Ba2PdSr3 (#12) by DFT (PBEsol) (remark: doubtful: it relaxed to a cell whose proportions differ from the given one's by over 8%) → N(E) within ~0.4 eV of EF 1.040 states/eV per atom
Sc6Ir3CuAg2 (Immm) by hybrid DFT (HSE06) → N(E) within ~0.4 eV of EF 0.466 states/eV per atom, Sc2IrCu–Sc2IrAg mixing energy (Fm-3m endmembers as reference) 0.502 meV atom⁻¹
AlB2N2P (#156) by r2SCAN+D3(BJ) → N(E) within ~0.4 eV of EF 0.059 states/eV per atom
Co3NiSi2 (#115) by DFT (r2SCAN) → N(E) within ~0.4 eV of EF 0.957 states/eV per atom, highest phonon frequency at q = 0 for the cell used in the calculation 432.6 cm^-1
V2Cr3 (I4/mmm) by hybrid DFT (HSE06) → N(E) within ~0.4 eV of EF 0.559 states/eV per atom
BiO2Sc2 (#139) by hybrid DFT (HSE06) → N(E) within ~0.4 eV of EF 0.102 states/eV per atom
Nb2O7Sc2 (#12) by DFT (PBEsol) → N(E) within ~0.4 eV of EF 0.279 states/eV per atom, modulus of rigidity (Hill average) 48.20 GPa, Young's modulus (Voigt–Reuss–Hill average) 129.2 GPa, highest phonon frequency at q = 0 for the cell used in the calculation 760.6 cm^-1, ν_VRH 0.340, speed of sound (longitudinal, polycrystalline) 6.793 km s⁻¹
Lu3P6YZr2 (#38) by DFT (r2SCAN) → N(E) within ~0.4 eV of EF 0.254 states/eV per atom
SnSO (P21212), on the lattice of PbSO by optB86b-vdW → N(E) within ~0.4 eV of EF 0.084 states/eV per atom
Al2Mo3V6Zn (#71) by HSE03 → N(E) within ~0.4 eV of EF 0.769 states/eV per atom
Ca8AgAu3 (P422) by hybrid DFT (HSE06) (remark: doubtful) → N(E) within ~0.4 eV of EF 0.611 states/eV per atom
Co3Rh2Ta3 (#38) by hybrid DFT (HSE06) → N(E) within ~0.4 eV of EF 0.435 states/eV per atom, highest phonon frequency at q = 0 for the cell used in the calculation 257.9 cm^-1, Ta3Rh5–Ta3Co5 mixing energy (Cmmm endmembers as reference) 27.74 meV atom⁻¹
Sr4Sn4As3P (Cm) by DFT (PBEsol) → N(E) within ~0.4 eV of EF 0.419 states/eV per atom, highest phonon frequency at q = 0 for the cell used in the calculation 250.2 cm^-1
Co2GaHf (#123) by DFT-LDA → N(E) within ~0.4 eV of EF 0.736 states/eV per atom
ScGe (P21/m) by DFT-LDA → N(E) within ~0.4 eV of EF 0.530 states/eV per atom
FeRu3Cu2Al6 (I4mm) by DFT (PBEsol) → N(E) within ~0.4 eV of EF 0.566 states/eV per atom, modulus of rigidity (Hill average) 100.6 GPa, Young's modulus (Voigt–Reuss–Hill average) 253.8 GPa, highest phonon frequency at q = 0 for the cell used in the calculation 379.6 cm^-1, Fe2CuAl3–Ru2CuAl3 mixing energy (P4/mmm endmembers as reference) 11.31 meV atom⁻¹, ν_VRH 0.262